First-principles data

Within r2SCAN+U, MnNbO3 [P-1] (at 600 K) is found to have a phonon frequency below which 50% of the heat is carried of 70 cm-1 and a phonon frequency below which 90% of the heat is carried of 231 cm-1.